First-principles data

compound	space group	method	result
In<sub>6</sub>Sc<sub>5</sub>	Immm	r²SCAN	Sc–In nearest-neighbor distance 2.98 angstrom; shortest In–In bond length 3.00 angstrom
Sn<sub>3</sub>NbLa	P6<sub>3</sub>/mmc	r²SCAN	Nb–Sn nearest-neighbor distance 2.81 angstrom; La–Sn nearest-neighbor distance 3.48 angstrom
Nb<sub>2</sub>Eu<sub>3</sub>CaO<sub>9</sub>	P-3m1	r²SCAN	Nb–O nearest-neighbor distance 1.88 angstrom; Ca–O nearest-neighbor distance 2.24 angstrom; Eu–O nearest-neighbor distance 2.62 angstrom
SnZn<sub>3</sub>Sb<sub>3</sub>	R-3	r2SCAN+rVV10	Zn–Sb nearest-neighbor distance 2.69 angstrom; Sn–Sb nearest-neighbor distance 3.08 angstrom
Zn<sub>12</sub>Au<sub>7</sub>Sc<sub>2</sub>	P-3	r²SCAN	Au–Zn nearest-neighbor distance 2.59 angstrom; Sc–Au nearest-neighbor distance 2.92 angstrom
RhSc<sub>2</sub>Ge<sub>2</sub>	P4/mbm	r²SCAN	Rh–Ge nearest-neighbor distance 2.51 angstrom; Sc–Ge nearest-neighbor distance 2.71 angstrom
AgPd<sub>2</sub>Ni	P4/mmm	r²SCAN	Ni–Pd nearest-neighbor distance 2.57 angstrom; shortest Ag–Ag bond length 2.80 angstrom
C<sub>16</sub>H<sub>19</sub>ClFN	P-1	r2SCAN+rVV10	H–N nearest-neighbor distance 1.06 angstrom; C–H nearest-neighbor distance 1.08 angstrom; shortest C–C bond length 1.39 angstrom; C–F nearest-neighbor distance 1.41 angstrom; H–Cl nearest-neighbor distance 1.97 angstrom
Sn<sub>2</sub>Rh<sub>3</sub>Ba	P6/mmm	r²SCAN	Rh–Sn nearest-neighbor distance 2.65 angstrom; Ba–Sn nearest-neighbor distance 3.49 angstrom
Rh<sub>2</sub>LaSb	Pnma	r²SCAN	Rh–Sb nearest-neighbor distance 2.63 angstrom; La–Rh nearest-neighbor distance 3.00 angstrom
K3TcO2(CN)4	P-1	r²SCAN	C–N nearest-neighbor distance 1.16 angstrom; Tc–O nearest-neighbor distance 1.77 angstrom; K–N nearest-neighbor distance 2.80 angstrom; K–O nearest-neighbor distance 2.80 angstrom
Sn<sub>3</sub>Pt<sub>2</sub>IrY<sub>3</sub>	P-62m	r²SCAN	Ir–Sn nearest-neighbor distance 2.76 angstrom; Pt–Sn nearest-neighbor distance 2.83 angstrom; Y–Ir nearest-neighbor distance 3.02 angstrom
Mo<sub>5</sub>SnO<sub>8</sub>	P2<sub>1</sub>/c	r2SCAN+U	Mo–O nearest-neighbor distance 1.99 angstrom; Sn–O nearest-neighbor distance 2.19 angstrom
Sr6P2NCl3	C2/m	r2SCAN+rVV10	Sr–N nearest-neighbor distance 2.66 angstrom; Sr–P nearest-neighbor distance 2.95 angstrom; Sr–Cl nearest-neighbor distance 3.09 angstrom
Bi<sub>2</sub>LaCs<sub>3</sub>S<sub>6</sub>	C2/m	r2SCAN+rVV10	Bi–S nearest-neighbor distance 2.86 angstrom; La–S nearest-neighbor distance 2.90 angstrom; Cs–S nearest-neighbor distance 3.45 angstrom
Pd<sub>9</sub>Ti<sub>2</sub>Te	P4/mmm	r²SCAN	Ti–Pd nearest-neighbor distance 2.69 angstrom; shortest Pd–Pd bond length 2.73 angstrom; Pd–Te nearest-neighbor distance 2.78 angstrom